Crystal & Space group & System & Method & Result \\
\hline
MgZnSnO4 & Pmma & - & PBE & E$_f$ -1.9 eV/atom \\
Fe$_7$CoMnNi$_5$ & P4mm & - & PET-OMat-S (machine-learned potential) & frequency of the lowest Γ-point optical mode (negative values denote imaginary frequencies) 48.11 cm-1 \\
Ge2Pb5C5 & P3m1 & - & rev-vdW-DF2 & cell volume per atom 19 Å³/atom \\
CoGe2 & Cmce & +1% biaxial strain in the (001) plane & PET-MAD-S 1.6 (machine-learned potential) & total energy per atom referenced to zero strain 1.959 meV atom⁻¹; mean biaxial stress (tension positive) 2.247 GPa \\
hafnium disulfide (HfS$_2$) & - & two-dimensional structure, uniaxial strain ε$_{xx}$ = +1%, x ∥ shortest lattice vector & PET-OMat-S (machine-learned potential) & total energy per atom referenced to zero strain 0.849 meV atom⁻¹; 2D uniaxial stress σ (positive in tension) 0.706 N/m \\
K$_2$CaV$_4$O$_{12}$ & P4/mmm & - & PBE+U & cell volume per atom 18 Å³/atom \\
CdSO3 & P21/m & - & HSE06@PBE & theoretical bandgap energy 3.9 eV \\
TaWMo$_2$ & P2/m & - & RPBE & frequency of the lowest Γ-point optical mode (negative values denote imaginary frequencies) 141.5 cm-1 \\
NiClBr & R3m & - & LDA & largest on-site spin moment 1.376 Bohr magnetons \\
NaLiC$_2$ & Imm2 & +1% isotropic strain within the (010) plane & PBE & cell volume per atom 16 Å³/atom \\
FeCo$_2$Ni & P4/mmm & - & EAM (force field) & shear modulus (VRH average) 57.13 GPa; Young's modulus E in the Hill approximation 153.3 GPa; C11 192.0 GPa; C12 144.8 GPa; C13 146.7 GPa; C33 190.1 GPa \\
Mo$_2$STe$_3$ & P3m1 & -2% isotropic strain within the (0001) plane & rev-vdW-DF2 & cell volume per atom 23 Å³/atom \\